crystal & space group & system & theory & remark & result \\
\hline
SnCoAg2(100) surface & P4/nmm & d_slab = 6.1 Å & PBEsol & - & mean distance to the closest neighbouring atom 2.602 Å; geometric slab thickness excluding atomic radii 4.278 Å; shortest interatomic distance 2.457 Å \\
Hf2ZrTiO8 & P-42m & neutral Ti interstitial, 24-atom cell & HSE06 & - & calculated maximum bandgap in the neighbourhood of the Fermi energy 3.070 eV; calculated energy of the lowest unoccupied state relative to the highest occupied state 1.182 eV \\
tetragonal BaFe2As2 & I4/mmm & (100) surface, 5.9 Å film & CHGNet 0.3.0 (machine-learned potential) & - & surface energy 0.57 J m⁻² \\
NiPt2Te3(100) surface & C2/m & d_slab = 8.3 Å & PBEsol & - & mean density of states in a window of roughly ±0.2 eV centred on E_F 0.549 states/eV per atom \\
PbSi2N4 & I-42d & lead-site antimony, 1 out of 4 & PBEsol & doubtful & net spin magnetization integrated over the cell 0.382 μ_B; highest spin magnetic moment among all atomic sites 0.063 μ_B \\
AuCuSb2 & P-3m1 & (10-10) surface, 14.9 Å film & PBEsol & - & mean distance to the closest neighbouring atom 2.641 Å; geometric slab thickness excluding atomic radii 13.38 Å; shortest interatomic distance 2.595 Å \\
ZnIn2Te4 & I-4 & - & WC & - & formation energy per atom -0.32 eV/atom \\
ScAl2GaO6 & R3 & neutral H interstitial, 40-atom cell, from the pure elements & PBEsol & - & formation energy E_f 2.92 eV \\